Calculated properties

gallium(III) arsenide, chromium at the gallium position, net charge -1, S = 2 spin state, roughly Cs-symmetric / HSE06 / total arsenic spin population: -0.06 electrons / total chromium spin population: 3.91 electrons / total gallium spin population: 0.15 electrons
amorphous In-Ga-Zn oxide (In:Ga:Zn = 4:1:1), O atom (bonded to 1 In, 1 Ga and 1 Zn; 3.66 Å from the defect) at interstitial H (charge -1; as a hydroxyl; nearest metals In at 2.6 Å, In at 2.7 Å, In at 2.8 Å, Zn at 3.2 Å and In at 3.2 Å) / r2SCAN (remark: such values missed their lab check; a learned potential made the glass; it may ionize in a larger cell; metals trap two of the electrons, and in HSE06 such forms are almost never as stable as charge +1) / ¹⁷O quadrupole coupling C_Q (eQV_zz/h): 5.64 MHz / EFG asymmetry parameter η: 0.22
c-indium sesquioxide, interstitial hydrogen atom next to a native oxygen interstitial, spin magnetic moments of 1 and 0 μB in charge states 0 and -1, respectively / DD-r2SCAN (remark: one charge is never the lowest (negative U); such barriers missed their lab check, and real ones can be far lower) / classical activation energy for electron capture at charge 0, from the CC diagram: 0.00 eV / Marcus barrier for electron capture in charge state 0: 0.00 eV
unsupported 6-cation-layer HfO2 (001) slab cleaved from the monoclinic P21/c phase, 2×1 in-plane supercell, bare slab, 2 Sc replacing Hf plus 1 O vacancy in a 53 Å² cell, dopants in the topmost cation layer / r2SCAN+rVV10 (remark: not checked against measurements) / average effective coordination number of Sc: 4.1 / average Sc–ligand distance in the first coordination shell: 1.999 Å / mean Bader charge q_B of scandium: 2.04 e / shortest Sc–Sc distance: 3.79 Å / shortest Sc–V_O distance: 2.39 Å / mean change in the vectors of bonds distant from the dopant sites: 0.01 Å
InGaZnO4 in P2/m, Tc on Ga's site, Ga and Zn ordered in rows, charge +1, spin 3/2, about Cs symmetry, nucleus: Ga with 5 O at 1.86 to 2.21 Å, 3.41 Å from the atom with the most spin, mean of 2 alike / PBEsol on HSE06 geometries / ⁶⁹Ga quadrupole coupling constant: 11.9 MHz / integrated spin magnetization in the atom's Voronoi volume: 0.017 electrons
amorphous phase of In-Ga-Zn-O with 2:1:2 cation stoichiometry, O atom (of a hydroxyl; neighbours Zn at 2.07 Å (which has 4 O), In at 2.13 Å (6 O), In at 2.19 Å (5 O); H at 0.998 Å; 1.0 Å from the defect) at interstitial H (charge +1; as a hydroxyl; nearest metals Zn at 2.4 Å, Zn at 2.4 Å, In at 2.5 Å, In at 2.6 Å and Ga at 2.7 Å) / HSE06 on r2SCAN geometries (remark: such values missed their lab check; a learned potential made the glass) / ¹⁷O quadrupole coupling C_Q (eQV_zz/h): -3.80 MHz / EFG asymmetry parameter η: 0.85
amorphous In-Ga oxide (In:Ga = 1:2), Ga atom (bonded to 6 O; to 4 O without the defect; 2.92 Å from the defect) at interstitial H (charge +1; as a hydroxyl; nearest metals Ga at 2.3 Å, Ga at 2.7 Å, In at 2.7 Å, Ga at 2.8 Å and Ga at 2.9 Å) / r2SCAN (remark: not checked against measurements; a learned potential made the glass; includes a lasting rearrangement of the glass; without the cell's charged background, about 0.2 eV higher per unit of positive charge; with the core hole its sign may differ) / initial-state ΔBE(Ga 1s) vs. the Ga mean in the defect-free film: 0.28 eV / Ga 1s binding energy shift without final-state effects, relative to the same atom in the absence of the defect: 0.00 eV
clean Mo(110) surface, W atom (in Cl2W; bonded to 2 Cl, and to 4 Mo of the surface) of reacted WCl6 (split into Cl2W (on Mo) and 4 × Cl (on Mo)), surface concentration Γ = 0.89 nm⁻² / PBEsol ΔSCF on r2SCAN+rVV10 geometries (remark: not checked against measurements; other products may be lower; less sure for a transition metal in a compound) / E_B(W 4f7/2) + Φ(adsorbate-free surface) − E_B(W 4f7/2 of W bonded to 6 Cl in gas-phase WCl6): -6.71 eV
a single Ti adatom on Ag(111) under 3% of biaxial compression / PBEsol (remark: the same calculation in r2SCAN+rVV10 missed its lab check on metal adatoms) / E_ad, free-atom reference (negative for exothermic adsorption): -2.978 eV
tetragonal tungsten silicide in #139, C bound to the Si vacancy, C coordinated by 1 Si and 4 W, vacancy formation energy included, C from CH4 releasing H2, removed Si referenced to elemental Si / r2SCAN+rVV10 on rescaled r2SCAN geometries (remark: not checked against measurements; vacancy energies converge slowly with the cell's size in this crystal) / heat of solution without zero-point correction: 5.03 eV / ZPE-corrected solution energy (ZPE from r2SCAN): 4.43 eV
a-InZnO (In:Zn = 1:5), O atom (bonded to 2 In and 2 Zn; 3.28 Å from the defect) at an O vacancy (charge 0; the missing O was bonded to 2 In and 2 Zn; nearest metals Zn at 1.7 Å, In at 1.9 Å, In at 2.3 Å, Zn at 2.3 Å and Zn at 2.9 Å) / LAK on r2SCAN geometries (remark: such values missed their lab check; a learned potential made the glass; it may ionize in a larger cell) / ¹⁷O quadrupole coupling C_Q (eQV_zz/h): -2.61 MHz
clean alpha-Al2O3 (1-102), ordered monolayer of the thiol C10H5F17S (R-SH → RS* + H*, R = 1H,1H,2H,2H-perfluorodecyl, H* on a surface anion), molecules packed at 2.05 per nm², 1 to a cell / BEEF-vdW on rev-vdW-DF2 geometries (remark: not checked against measurements) / energy change per molecule on reaction of the gas with the uncoated surface (negative if energy is released): -1.91 eV
a-GaZnO (Ga:Zn = 1:5), Ga atom (with a share of the trapped electrons; neighbours O at 1.83, 1.94 and 1.94 Å; nearest metal Ga at 2.41 Å; 3.44 Å from the defect) at interstitial H (charge -1; as a hydroxyl; nearest metals Ga at 2.3 Å, Zn at 2.6 Å, Zn at 2.7 Å, Ga at 2.7 Å and Ga at 3.4 Å) / HSE06 on r2SCAN geometries (remark: such values missed their lab check; a learned potential made the glass; metals trap two of the electrons, and in HSE06 such forms are almost never as stable as charge +1) / ⁷¹Ga QCC (C_Q): 29.2 MHz / EFG asymmetry parameter η: 0.53
amorphous phase of In-Ga-Zn-O with 5:1:6 cation stoichiometry, In atom (bonded to 6 O; 3.74 Å from the defect) at an O vacancy holding one H (charge -1; as H on metal; the missing O was bonded to 4 In; nearest metals In at 1.5 Å, In at 2.1 Å, In at 2.2 Å, In at 2.5 Å and Zn at 3.7 Å) / r2SCAN (remark: such values missed their lab check, which had only other elements; a learned potential made the glass; it may ionize in a larger cell; metals trap two of the electrons, and in HSE06 such forms are almost never as stable as charge +1) / ¹¹⁵In C_Q: 258 MHz / EFG asymmetry parameter η: 0.69
the gas-phase ligand exchange WH2Cl4 + SiH4 → WH3Cl3 + SiH3Cl / transition-state theory with Eckart tunneling on PW6B95-D3(BJ)//ωB97X-D3(BJ) (remark: not checked against measurements; a lower saddle may exist) / log₁₀[k_∞(100 °C)/(cm³ molec⁻¹ s⁻¹)]: -17.8 / log₁₀[k_∞(200 °C)/(cm³ molec⁻¹ s⁻¹)]: -17.0 / log₁₀[k_∞(300 °C)/(cm³ molec⁻¹ s⁻¹)]: -16.5 / log₁₀[k_∞(400 °C)/(cm³ molec⁻¹ s⁻¹)]: -16.0
Au at an Ru site in a-Ru50Ti50, avg. over sites / RPBE on r2SCAN geometries (remark: not checked against measurements; a learned potential made the glass; some hops differ from the host atom's; sites were chosen for an easy hop of the host's atom) / defect-pair binding energy with a neighbouring V_Ru (positive: attractive, negative: repulsive): 0.17 eV
clean Rh(111) surface, band of the symmetric Rh-Si stretch of SiH bonded to three Rh (one mode per cell) at the reacting site after the step SiH2Cl* → SiH2* + Cl* (earlier: SiH2Cl2 dissociates at its bond to Cl), computational cell 1.0 nm² in area / r2SCAN+rVV10 (remark: the product may have lower forms) / average bond length for the stretching mode: 2.286 Å / Cartesian interatomic force constant along the bond: 8.3 eV/Å²
6-atom W cluster on bare C54 TiSi2, (001) face, lowest-energy 3D or upright configuration / r2SCAN+rVV10 (remark: the thin slab distorts; the surface is metastable, as it has a lower form) / closest W···W contact within the cluster: 2.45 Å / minimum distance to surface Si atoms: 2.42 Å / Q_Bader of the cluster: -0.75 e / Hirshfeld net spin population N↑ − N↓ of the cluster: 0.0 μB / adhesion energy relative to the free cluster frozen in its supported geometry (positive = bound): 19.77 eV
amorphous In-Ga-Zn oxide (In:Ga:Zn = 2:1:3), O atom (bonded to 3 In and 1 Zn at 2.02 to 2.24 Å), defect-free, quenched sample 4 / r2SCAN (remark: such values missed their lab check; a learned potential made the glass) / ¹⁷O quadrupole coupling C_Q (eQV_zz/h): 2.18 MHz / EFG asymmetry parameter η: 0.64
the reaction MoBr4(g) + 3 SiH4(g) → MoSi2(s) + SiBr4(g) + 6 H2(g) / RPBE//rev-vdW-DF2 (remark: this method missed its lab check, putting depositions too far uphill) / electronic contribution to the reaction energy: -2.99 eV / Δ_rG at 200 °C, p_i = 1 bar for every gas: -4.31 eV / Δ_rG at 300 °C, p_i = 1 bar for every gas: -4.55 eV / Δ_rG at 400 °C, p_i = 1 bar for every gas: -4.80 eV
amorphous phase of In-Ga-Zn-O with 3:1:2 cation stoichiometry, O atom (bonded to 2 In, 1 Ga and 1 Zn; to 1 In, 1 Ga and 1 Zn without the defect; 3.19 Å from the defect) at interstitial H (charge +1; as a hydroxyl; nearest metals Ga at 2.3 Å, In at 2.7 Å, In at 2.7 Å, In at 2.9 Å and In at 2.9 Å) / HSE06 on r2SCAN geometries (remark: such values missed their lab check; a learned potential made the glass; includes a lasting rearrangement of the glass) / ¹⁷O quadrupole coupling C_Q (eQV_zz/h): 4.72 MHz
polar orthorhombic (Pca21) HfO2 with Y on 6.25% of the cation sites and compensating vacancies on 1.56% of the O sites, lattice-matched to the polar phase's (001) plane under -1% biaxial strain, own minimum-energy orientation, cation disorder from a single Hf30Y2O63 SQS / r2SCAN+rVV10 / Q_Bader(Y), mean: 2.23 e / Q_Bader(Hf), mean: 2.73 e / Q_Bader(O), mean: -1.37 e
aluminium nitride, iridium at the aluminum position, spin magnetic moments of 1 and 2 μB in charge states +1 and 0, respectively / HISS (remark: from an extrapolated curve; such barriers missed their lab check, and real ones can be far lower) / classical barrier for hole capture at charge state 0 (configuration-coordinate diagram): 1.16 eV
outward diffusion of H at the N-terminated ε-TaN(10-11) surface, 9.5 atoms of H per nm² adsorbed (8 per cell), weakest-bound atom's move from its most favourable site 2.15–4.3 Å below the surface to its most favourable site at most 2.15 Å below, the others remaining on the surface, no tunnelling contribution / BEEF-vdW + harmonic transition-state theory on rescaled rev-vdW-DF2 geometries and vibrations (remark: not checked against measurements) / rate constant at 200 °C expressed as log₁₀(k/s⁻¹): -9.4 / rate constant at 300 °C expressed as log₁₀(k/s⁻¹): -5.4 / rate constant at 400 °C expressed as log₁₀(k/s⁻¹): -2.6
cubic tantalum metal in #229, vacancy-mediated migration of rhodium, substitutional on the Ta site, paired with V_Ta / optB86b-vdW on r2SCAN geometries (remark: the same calculation in r2SCAN missed its lab check on differences between solutes) / activation energy of diffusion with equilibrium vacancies: 4.55 eV / activation energy of diffusion at a fixed vacancy concentration: 1.37 eV
zinc-blende BP in F-43m, La on B's site, charge +1, 1 unpaired electron, La relaxed off the site / PBEsol (remark: rough, as its electronic state depends on the k-points) / closest La···P contact distance among P atoms adjacent to La or to its site before relaxation: 2.56 Å / d(La–P) for the 2nd closest P neighboring La or its starting site: 2.56 Å / La–P distance for the 3rd nearest P atom among the neighbors of La and of its initial site: 2.59 Å / closest La···B contact distance among B atoms adjacent to La or to its site before relaxation: 2.66 Å / d(La–B) for the 2nd closest B neighboring La or its starting site: 2.70 Å / distance r(La–P) to the 4th nearest P (counting atoms neighbouring La or its site before relaxation): 2.76 Å
O vacancy with extra NH, near the a-SiO2/a-InGaZnO4 interface, in the amorphous InGaZnO4, 0.7 Å away from interface 2 / HSE06 (remark: one site in one model; the passivant doesn't stay bonded at the defect; not checked against measurements) / BE relative to a free NH radical (positive = bound), charge state +1 initial and final: 3.93 eV
individual Ir atom on the (0001) surface of Hf / transition-state theory on RPBE with PBEsol's prefactor (remark: the same calculation in r2SCAN+rVV10 missed its lab check on barriers; the slab's magnetism may be an artefact) / hopping rate per path in the easiest direction at 25 °C: 740000 s⁻¹ / hopping rate per path in the easiest direction at 100 °C: 1.5e+07 s⁻¹ / hopping rate per path in the easiest direction at 250 °C: 4.8e+08 s⁻¹ / hopping rate per path in the easiest direction at 400 °C: 3.2e+09 s⁻¹
cubic scandium trialuminide in #221, Ar randomly substituted for Sc, c = 2.9/100 per lattice site, or 12% relative to Sc sites only, static ions, directional average / r2SCAN + Kubo-Greenwood on PBEsol geometries / ρ_res: 25.7 μΩ·cm / ratio of residual resistivity ρ_0 to defect content: 8.9 μΩ cm per % of sites
bare Au(111) surface, ordered monolayer of the sulfonic acid C18H38O3S (R-SO3H → RSO3* + ½ H2, R = octadecyl), molecules packed at 3.92 per nm², 2 to a cell / optB88-vdW on rev-vdW-DF2 geometries (remark: not checked against measurements; without the herringbone reconstruction) / energy change per molecule on reaction of the gas with the uncoated surface (negative if energy is released): -2.23 eV
the reaction CoCp(CO)2* → CoCp(CO)* + CO* on Si-terminated CoSi2(111) precovered with 6.1 Co per nm², 1.49 nm² cell / rev-vdW-DF2 (remark: this method missed its lab check on clean surfaces' barriers) / apparent activation energy relative to the gas-phase reactant: -2.94 eV / change in apparent activation energy relative to the clean surface, both measured from the gas phase: -2.46 eV
a-GaZnO (Ga:Zn = 5:1), Ga atom (bonded to 4 O; to 5 O without the defect; 3.32 Å from the defect) at interstitial H (charge -1; as a hydroxyl; nearest metals Zn at 2.5 Å, Ga at 2.5 Å, Zn at 2.6 Å, Ga at 2.8 Å and Ga at 3.0 Å) / HSE06 on r2SCAN geometries (remark: such values missed their lab check; a learned potential made the glass; metals trap two of the electrons) / ⁷¹Ga QCC (C_Q): 19.0 MHz